{"formula": "KInO2", "sg": "#227", "xc": "DFT-r2SCAN", "theoretical density [g/cm^3]": 5.43, "formation energy with respect to competing phases [meV/atom]": 72, "E_coh per atom [eV per atom]": 3.98}
{"formula": "BiScO3", "sg": "R3c", "xc": "DD-r2SCANH with spin-orbit coupling", "difference between the lowest direct and fundamental band gaps (E_dir − Eg) in DD-r2SCANH [eV]": 0.07}
{"formula": "Li2Bi2SiTe5", "sg": "P1", "xc": "r2SCAN+D4", "net spin moment [μ_B/atom]": 0.00}
{"formula": "YAgSe2", "sg": "#156", "xc": "DFT-HSE06", "formation energy per atom [eV per atom]": -1.43}
{"formula": "Mg4ScPS4", "sg": "#129", "xc": "DFT-HSE06", "V/N [A^3/atom]": 17.8}
{"formula": "Tl3VO4 (thallium(I) orthovanadate)", "sg": "#173", "xc": "DD-r2SCANH with spin-orbit coupling", "calculated band gap [eV]": 4.06}
{"formula": "Ac2GeF2", "sg": "P-3m1", "xc": "DFT-r2SCAN", "static dielectric constant": 30.9}
{"formula": "Pb2CdO2Cl2", "sg": "#12", "xc": "r2SCAN+rVV10, averaged at 300 K", "average effective mass of holes [m_0]": 1.59}
{"formula": "LaTh2", "sg": "#166", "xc": "linear response in PBEsol", "λe-ph": 0.76}
{"formula": "Ta2CAs", "sg": "P63/mmc", "xc": "DFT-PBEsol", "formation energy per atom [eV per atom]": -0.67}
{"formula": "Rb3Nb2O6", "sg": "I4/mmm", "xc": "DFT-r2SCAN", "theoretical density [g/cm^3]": 4.75, "formation energy with respect to competing phases [meV/atom]": 87, "E_coh per atom [eV per atom]": 5.36, "total density of states (TDOS) at EF [per eV per atom]": 0.20}
{"formula": "Ag4SiO4 (silver orthosilicate)", "sg": "#86", "xc": "DFT-r2SCAN", "maximum eigenvalue of the hole effective-mass tensor [m_0]": 1.73, "VB1–VB2 splitting at the VBM [eV]": 0.00, "minimum interband spacing to the next-higher band over near-edge electron states [eV]": 0.79, "smallest energy separation to the next band among states near the valence band maximum [eV]": 0.00, "energy separation between the CBM and the opposite-spin conduction band edge [eV]": 0.00, "depth of the highest opposite-spin valence state below the valence band maximum [eV]": 0.00}
{"formula": "delafossite AgTaN2", "sg": "#166", "xc": "r2SCAN, of the electrons alone, at long wavelengths", "n_max − n_min": 0.381, "index of refraction (n)": 3.410}
{"formula": "LiOs2Be7Si2", "sg": "P3m1", "xc": "DFT-PBEsol", "net spin moment [μ_B/atom]": 0.00}
{"formula": "Y2TcH6", "sg": "#225", "xc": "isotropic Eliashberg theory in r2SCAN", "Tc obtained from the isotropic Eliashberg equations with the r²SCAN functional [K]": 21.3}
{"formula": "Hg4TaCl6", "sg": "#162", "xc": "r2SCAN+rVV10", "V/N [A^3/atom]": 24.9}